Simulation summary

compound & symmetry & case & functional & remark & result \\
\hline
Sn2Pt3S3Se7 & P3m1 & neutral Pt vacancy (site 1 of 3), 45-atom cell, from the pure elements & r2SCAN+rVV10 & - & formation energy 4.1 eV \\
Bi3AsSe3 & P21/m & - & MACE-MPA-0+D3(BJ) (machine-learned potential) & - & average volume per atom 29 Å³ per atom \\
InN (indium mononitride) & F-43m & Na at the In position (NaIn), 1 out of 16 & r2SCAN meta-GGA & - & substitutional energy 3.5 eV \\
PdRu4Ti5 & P4/mmm & (110) slab, t_film = 8.7 Å & DFT (PBEsol) & - & mean density of states in a window of roughly ±0.2 eV centred on EF 0.747 states/eV per atom \\
CoGe2IrLa & I-4m2 & (100) slab, t_film = 4.1 Å & DFT (PBEsol) & - & surface energy per unit area 1.5 J/m2 \\
Co5Cu10Ni & Amm2 & - & r2SCAN meta-GGA & - & average volume per atom 11 Å³ per atom \\
CaPt3Si & I4mm & - & DFT (PBEsol) & - & bulk modulus B0 159 GPa \\
Heusler HfPd2Al & Fm-3m & - & r2SCAN meta-GGA & - & average volume per atom 16 Å³ per atom \\
NaSrBi & - & (10-10) film, about 7 Å thick (on the ordered crystal's own axes) & DFT (PBEsol) & - & valence band maximum below the vacuum level 3.2 eV \\
AlAu2 & Fm-3m & - & DFT-LDA & - & mean density of states in a window of roughly ±0.2 eV centred on EF 0.336 states/eV per atom; avg. Fermi velocity vF 12.96 10⁵ m/s \\
WPt5Cu4 & P4/mmm & (110) surface, 3.9 Å film & HISS & - & E_vac − EF 5.1 eV \\
Hf2Te8TiZr & C2/m & sheet, 1 layer thick & r2SCAN+rVV10 & doubtful & E_vac − EF 4.9 eV \\
BiSSbSe2 & Cm & - & SCAN & doubtful: it includes the strain energy of another functional's geometry & ΔEf -0.3 eV atom⁻¹ \\
Li2NbSe4V & P-6m2 & (11-20) slab, t_film = 5.1 Å & SevenNet-0 (machine-learned potential) & - & surface energy per unit area 0.6 J/m2 \\
BiO3Y & C2/c & Sn at the Bi position (SnBi), 1 out of 8 & SOGGA & doubtful: it includes the strain energy of another functional's geometry & substitutional energy 0.4 eV \\
CoTiO3 (cobalt metatitanate) & R-3 & - & revTPSS & - & magnetic moment 0.6 Bohr magnetons per atom \\